zero-bias MIM junction of FE Hf$_{0.5}$Zr$_{0.5}$O$_{2}$(001) (Pca2_1) with W(110) on both sides, 8 cation planes thick, ordered alloy, bcc W strained to fit the film, abrupt single-domain model, polarization counted from cubic fluorite, with 1/2 O removed and 1/2 F added for each outermost cation at its top interface, polarized toward the top interface, at the interface that the polarization points away from / r2SCAN+rVV10 (remark: not checked against measurements) / areal number density of film Hf to electrode W contacts: 15.1 per nm² / closest Hf(film)···W(electrode) contact: 2.95 Å / mean interfacial bond length between film Hf and electrode W: 3.52 Å